Simulation summary

* orthorhombic SrCoAl4(102) surface in Pmma, no spin: r2SCAN meta-GGA surface energy 1.2 J m-2